Crystal	Case	Functional	Remark	Result
gaseous dichlorobis(cyclopentadienyl)zirconium (ZrCp2Cl2)	Cl atom (bonded to Zr; one of 2 alike), free molecule	r2SCAN ΔSCF on r2SCAN+rVV10 geometries	its lab check passed, but lacked some of these elements	binding energy E_b of the chlorine 2p3/2 level with respect to the vacuum level on a scale anchored to one measured peak 204.10 eV; Cl 2p3/2 binding energy shift relative to Cl bonded to H in gas-phase HCl -3.29 eV; Cl 2p3/2 CLS in the initial-state approximation, relative to Cl bonded to H in isolated HCl molecules -1.53 eV; final-state component ΔE_final of the Cl 2p3/2 shift from Cl bonded to H in HCl gas -1.76 eV
amorphous InGaZnO4 with a surface OH density of 6.9 nm⁻²	Cl atom (bonded to Ga) of intact adsorbed GaCl3, adsorbate coverage of 0.86 per nm²	r2SCAN ΔSCF on r2SCAN+rVV10 geometries	its lab check passed, but had no case like this; one small patch, and a learned potential made the glass; the surface is metastable, as it has a lower form; at best metastable, as a reacted form is lower	chlorine 2p3/2 ionisation energy referred to the adsorbate-free surface's vacuum level after calibration against a single measured line 204.16 eV
bare Si(100), with buckled dimers (p(2×2))	Cl atom (in Cl2MoO; bonded to Mo; Cl-Mo 2.32 Å) of reacted MoOCl4 (split into Cl2MoO (on Si) and 2 × Cl (on Si)), coverage 0.85 per nm²	PBEsol ΔSCF on r2SCAN+rVV10 geometries	its lab check passed, but had no case like this; other products may be lower; less sure, as electrons probably drifted into a level that the hole pulls down	chlorine 2p3/2 ionisation energy referred to the adsorbate-free surface's vacuum level after calibration against a single measured line 204.26 eV
bare NiSi(010), in the setting Pnma, whose b is the shortest axis	Cl atom (in Cl3Ta; bonded to Ta) of reacted TaCl5 (split into Cl3Ta (on Ni and Si) and 2 × Cl (on Si)), coverage 0.89 per nm²	PBEsol ΔSCF on r2SCAN+rVV10 geometries	its lab check passed, but had no case like this; the thin slab distorts; the surface is metastable, as it has a lower form; other products may be lower	binding energy of the Cl 2p3/2 photoemission line (zero at the Fermi level, calibrated using one measured line) 198.81 eV
hydroxylated monoclinic HfO2(-111) surface (2.3 terminal OH/nm², 2.3 bridging OH/nm²)	Cl atom (in Cl5Si2; bonded to Si; Cl-Si 2.04 Å; one of 2 alike) of reacted Si2Cl6 (split into Cl5Si2 (on Hf and O) and Cl (on Hf)), adsorbate coverage of 0.76 per nm²	PBEsol ΔSCF on r2SCAN+rVV10 geometries	its lab check passed, but had no case like this; other products may be lower	chlorine 2p3/2 ionisation energy referred to the adsorbate-free surface's vacuum level after calibration against a single measured line 204.58 eV
bare α-Al2O3(0001)	Cl atom (bonded to Al of the surface) of reacted SiHCl3 (split into Cl2HSi (on Al and O) and Cl (on Al)), coverage 0.73 per nm²	PBEsol ΔSCF on r2SCAN+rVV10 geometries	its lab check passed, but had no case like this; other products may be lower	chlorine 2p3/2 ionisation energy referred to the adsorbate-free surface's vacuum level after calibration against a single measured line 203.58 eV
bare RuAl(110) surface	Cl atom (bonded to Al and 2 Ru of the surface) of adsorbed atomic Cl, adsorbate coverage of 1.00 per nm²	r2SCAN ΔSCF on r2SCAN+rVV10 geometries	its lab check passed, but had no case like this	binding energy of the Cl 2p3/2 photoemission line (zero at the Fermi level, calibrated using one measured line) 198.86 eV
Ir(111), with a quarter layer of O in fcc hollows (2×2)	Cl atom (bonded to Al, and to Ir of the surface) of intact adsorbed AlMe2Cl, coverage 0.98 per nm²	PBEsol ΔSCF on r2SCAN+rVV10 geometries	its lab check passed, but had no case like this; at best metastable, as a reacted form is lower	binding energy of the Cl 2p3/2 photoemission line (zero at the Fermi level, calibrated using one measured line) 198.26 eV
clean CoSi2(111) surface with Si–Co–Si trilayer termination	Cl atom (bonded to Zr, and to Si of the surface; one of 2 alike) of intact adsorbed ZrCl4, adsorbate coverage of 0.91 per nm²	r2SCAN ΔSCF on r2SCAN+rVV10 geometries	its lab check passed, but had no case like this; at best metastable, as a reacted form is lower	binding energy of the Cl 2p3/2 photoemission line (zero at the Fermi level, calibrated using one measured line) 198.76 eV
Ru(0001), with a quarter layer of O in hcp hollows (2×2)	Cl atom (in Cl3Ti; bonded to Ti, and to Ru of the surface; one of 2 alike) of reacted TiCl4 (split into Cl3Ti (on O and Ru) and Cl (on Ru)), coverage 0.99 per nm²	r2SCAN ΔSCF on r2SCAN+rVV10 geometries	its lab check passed, but had no case like this; other products may be lower	binding energy of the Cl 2p3/2 photoemission line (zero at the Fermi level, calibrated using one measured line) 198.23 eV
Mo(110), with half a layer of O in threefold hollows (2×1)	Cl atom (in CH3AlCl; bonded to Al, and to Mo of the surface) of reacted AlMe2Cl (split into CH3AlCl (on Mo and O) and CH3 (on Mo)), coverage 0.89 per nm²	r2SCAN ΔSCF on r2SCAN+rVV10 geometries	its lab check passed, but had no case like this; other products may be lower	binding energy of the Cl 2p3/2 photoemission line (zero at the Fermi level, calibrated using one measured line) 199.33 eV
SiO2 on Si(001) (model 3)	added Cl atom (bonded to 1 Si at 2.07 Å; 0.4 Å into the amorphous SiO2 from the interface) at a Si dangling bond (backed by three Si, a centre of the Pb family) with added Cl (charge 0; 0.2 Å into the Si from the interface) in a stack	HSE06 ΔSCF	atoms' shifts narrowly missed their lab check; one small model of the interface	Cl 2p3/2 BE (vs. Si VBM, calibrated to one measured peak) 198.38 eV
clean (111) surface of palladium	Cl atom (bonded to 3 Pd of the surface) of the adsorbed product of the step MoO2Cl2 → MoO2Cl* + Cl*, adsorbate coverage of 0.95 per nm²	RPBE ΔSCF on r2SCAN+rVV10 geometries	its lab check passed, but had no case like this; the product may have lower forms	binding energy of the Cl 2p3/2 photoemission line (zero at the Fermi level, calibrated using one measured line) 198.05 eV
TiN(111) covered by 2/3 ML O + 1/3 ML OH, both on the N sites that continue the bulk lattice	Cl atom (bonded to Hf; accepting an H bond from O; one of 4 alike) of intact adsorbed HfCl4, adsorbate coverage of 1.08 per nm²	RPBE ΔSCF on r2SCAN+rVV10 geometries	its lab check passed, but had no case like this; an idealized termination	binding energy of the Cl 2p3/2 photoemission line (zero at the Fermi level, calibrated using one measured line) 198.68 eV
bare InP(110)	Cl atom (in ClMoO2; bonded to Mo) of the adsorbed product of the step MoO2Cl2 → MoO2Cl* + Cl*, coverage 0.68 per nm²	r2SCAN ΔSCF on r2SCAN+rVV10 geometries	its lab check passed, but had no case like this; the product may have lower forms; less sure, as electrons probably drifted into a level that the hole pulls down	chlorine 2p3/2 ionisation energy referred to the adsorbate-free surface's vacuum level after calibration against a single measured line 204.34 eV
bare monoclinic-phase ZrO2 (-111) substrate	Cl atom (in Cl4Si2; bonded to Si, and to Zr of the surface) of reacted Si2Cl6 (split into Cl4Si2 (on O and Zr) and 2 × Cl (on Zr)), adsorbate coverage of 0.75 per nm²	r2SCAN ΔSCF on r2SCAN+rVV10 geometries	its lab check passed, but had no case like this; other products may be lower	chlorine 2p3/2 ionisation energy referred to the adsorbate-free surface's vacuum level after calibration against a single measured line 205.60 eV